a-InGaZnO4 model prepared by cooling at 270 K/ps, O atom (bonded to 1 In, 1 Ga and 1 Zn; 2.77 Å from the defect) at interstitial H (charge -1; as H on metal; nearest metals Zn at 1.6 Å, In at 1.8 Å, Ga at 2.5 Å, Zn at 3.0 Å and In at 3.2 Å) by DFT-r2SCAN (remark: such values missed their lab check; a learned potential made the glass; usually not the lowest form at this charge) -> NQCC C_Q for ¹⁷O -4.97 MHz, η (EFG) 0.71